First-principles data

According to HSE06 on r2SCAN+rVV10 geometries, a polar o-phase (Pca21) Hf₀.₅Zr₀.₅O₂ (010) film with 4 layers of metal ions and vacuum on both sides (c as the polar axis, Hf layers alternating with Zr layers, each surface carrying 2 adsorbed H₂O per 27 Å²) (remark: not checked against measurements) has a formation energy relative to monoclinic P21/c bulk and gas-phase H₂O at 0 K of 38.2 meV per cation.